Computed values

B1 indium nitride, (001) facet, 11.6 Å thin film by LDA -> work function 4.59 eV